Calculated properties

BaTi10Ga26O5 in #139; r2SCAN meta-GGA; shear modulus G: 83 GPa; Young's modulus of elasticity: 203 GPa
Mg16PdTi15O48 in #146; r2SCAN meta-GGA; shear modulus G: 92 GPa; Young's modulus of elasticity: 234 GPa
Na2SiTeSe2 in #36; HSE06 hybrid DFT; computed minimum vertical gap between the valence and conduction bands: 2.92 eV; computed Eg (with SOC): 2.77 eV
KBa3CuTe4 in #160; r²SCANh; magnetic moment per atom: 0.00 Bohr magnetons per atom
CaLa2Sb2Te3 in #129; r²SCAN+rVV10; volume: 31.3 Å³/atom
Mg3NiTi4O12 in #148; r2SCAN meta-GGA; density ρ: 4.20 g/cm3; energy relative to the most stable decomposition products: 0 meV/atom; cohesive energy per atom: 6.18 eV/atom
ThTaN3 in R3c, (11-20) surface; r2SCAN meta-GGA; E_surf: 1.60 J m-2
Sr4GeTe2 in #122, (312)-oriented surface; r²SCAN+rVV10 (remark: may be polar); E_surf: 0.69 J m-2
HfTaBi in #129; r2SCAN meta-GGA; volume: 24.4 Å³/atom
SmGaN in #129; r2SCAN meta-GGA; volume: 16.3 Å³/atom
TlPbIn9Hf3(BO3)14 in #146, (0001)-oriented surface; r2SCAN meta-GGA (remark: may be polar); E_surf: 0.93 J m-2
K3Na3Bi7Te14 in #6, (001)-oriented surface; r²SCAN+rVV10 (remark: may be polar); E_surf: 0.31 J m-2
BaBi4Ti4O15 in #8; r2SCAN meta-GGA; density ρ: 7.35 g/cm3; energy relative to the most stable decomposition products: 6 meV/atom; cohesive energy per atom: 5.54 eV/atom; vs expt.: BaBi4Ti4O15 (bismuth layer structure): density = 7.473 g/cm³ (theoretical (X-ray) density)
GdCu8Cd3GaGe3Te4Se12 in #6; r2SCAN meta-GGA (remark: the magnetic order is undecided); magnetic moment per atom: 0.22 Bohr magnetons per atom
Cu2CdSnPo4 in #121; r²SCAN+rVV10; shear modulus G: 15 GPa; Young's modulus of elasticity: 41 GPa
B1 CaSe; r²SCAN+rVV10; density ρ: 3.84 g/cm3; energy relative to the most stable decomposition products: -394 meV/atom; cohesive energy per atom: 4.79 eV/atom; vs expt.: density = 3.77 g/cm³ (B1), cohesive energy = 191 kcal/mol (298 K)